{"compound": "orthorhombic NiSi (nickel silicide)", "space_group": "Pnma", "system": "structure type MnP, lattice parameters b < a < c, loaded normal to (010) under uniaxial strain conditions, zero lateral strain", "method": "DFT-PBEsol", "remark": "not well converged with the k-mesh, so an early peak may not be real; past the first instability in r2SCAN", "true tensile stress σ at ε = 15% [GPa]": 27.3, "true tensile stress σ at ε = 18% [GPa]": 30.2, "true tensile stress σ at ε = 21% [GPa]": 32.4, "true tensile stress σ at ε = 24% [GPa]": 34.2, "true tensile stress σ at ε = 27% [GPa]": 35.5, "true tensile stress σ at ε = 30% [GPa]": 36.4}
{"compound": "rutile TiO₂", "system": "vacancy on the O sublattice complexed with Ga replacing Ti, charge 0, spin 1/2, about C1 symmetry, nucleus: O with 3 Ti at 1.86 to 2.01 Å, 2.01 Å from the atom with the most spin", "method": "PBEsol on HSE06 geometries", "remark": "the defect's images may have set the spin's place", "isotropic part of the ¹⁷O hyperfine tensor [MHz]": 4.23, "electron–nuclear dipolar coupling constant T for ¹⁷O (A∥ = A_iso + 2T) [MHz]": -1.95, "atomic spin population (Voronoi partitioning) [electrons]": 0.012}
{"compound": "distorted cubic TaN(100) without adsorbates", "system": "C atom (bonded to 3 H and N; one of 6 alike) of intact adsorbed SiH(NMe2)3, at a coverage of 0.65/nm²", "method": "RPBE ΔSCF on r²SCAN+rVV10 geometries", "remark": "not checked against measurements; the thin slab distorts; the surface is metastable, as it has a lower form; the slab is probably too thin, so it may be 0.4 eV off; the hole is probably overscreened in this small cell; a charge-transfer final state, so the main line may lie higher", "work-function-corrected C 1s BE shift (adsorbate-free surface Φ added) relative to C coordinated to 3 H and one N in tris(dimethylamino)silane (TDMAS) vapor [eV]": -0.88}
{"compound": "pristine Rh(111)", "system": "band of the umbrella of CH3 bonded to Si (3 modes per cell) at the reacting site after the step SiMe3(NMe2) → SiMe3* + NMe2*, in-plane cell area of 1.0 nm²", "method": "rev-vdW-DF2", "remark": "such values missed their lab check in r2SCAN+rVV10; the product may have lower forms", "harmonic freq. (intensity-weighted avg.) [cm-1]": 1214}
{"compound": "H-terminated Si(111) (one H per surface Si atom)", "system": "etch step H2O2(g) → H2O (near the surface, with no covalent bond to it) + O (on a further Si), with the surface's Si-Si parted, and Si-H formed (the first reaction of H2O2 near the Si-Si back bond of (*Si)3Si(OH)), simulation cell of 1.15 nm²", "method": "RPBE//r²SCAN+rVV10", "remark": "not checked against measurements", "adsorption energy E_ads before reaction (negative = exothermic) [eV]": -0.05, "E_rxn (product minus isolated reactants) [eV]": -2.66}
{"compound": "OH₂_Se defect in free-standing single-layer 2H-WSe₂", "method": "r²SCAN+rVV10", "remark": "the same atoms are lower as another defect; such values missed their lab check", "E(+1/0) - E_VBM [eV]": 0.27, "E_CBM - E(+1/0) [eV]": 1.43, "ε(+1/0) − E_vac [eV]": -5.07}
{"compound": "gas-phase dissociation CrCp(CO)2(NO)⁺ → CrCp(CO)2 + NO⁺", "method": "ωB97M-V//ωB97X-D3(BJ)", "remark": "not checked against measurements; far from the other functionals; the double hybrid and the other functionals disagree; spin-contaminated", "energy change on dissociation at 0 K [eV]": 4.41}
{"compound": "Hf(N(CH3)2)4 adsorbed on Si-terminated HfSi(210) (axes b < c < a)", "method": "detailed balance with unit sticking on optB88-vdW//rev-vdW-DF2", "remark": "the same calculation in rev-vdW-DF2 missed its lab check on binding energies", "log10 of the thermal desorption rate constant k_des in s⁻¹ at 200 °C": -6.0, "log10 of the thermal desorption rate constant k_des in s⁻¹ at 300 °C": -0.8, "log10 of the thermal desorption rate constant k_des in s⁻¹ at 400 °C": 2.8}